Calculated properties

[PBEsol ΔSCF on r2SCAN+rVV10 geometries] 0.25 ML O(hcp)/Ru(0001)-(2×2), surface Ru atom (bonded to 9 Ru, and to Cl of the adsorbate; 1.2 Å below the adsorbate-free surface's top heavy atom; one of 3 alike) beside reacted SiHCl3 (split into Cl2Si (on O and Ru), H (on Ru) and Cl (on Ru)), at a coverage of 0.99/nm² (remark: its lab check passed, but had no case like this; other products may be lower): core-level Ru 3d5/2 binding energy (from the Fermi level, calibrated to one measured line) = 279.77 eV, core-level Ru 3d5/2 binding-energy shift (relative to the substrate's own line) = -0.23 eV